Experiment gives VF3 (R-3c) a formation enthalpy of -319 kcal/mol (298 K).
Q: What does r2SCAN+U give for VF₃ in R3̄c?
A: The ΔE_f is -3.19 eV atom⁻¹.

Task: estimate the r2SCAN+U result for Mg2HfV2O6 in Pnma.
Answer: atomic volume 10.7 Å^3/atom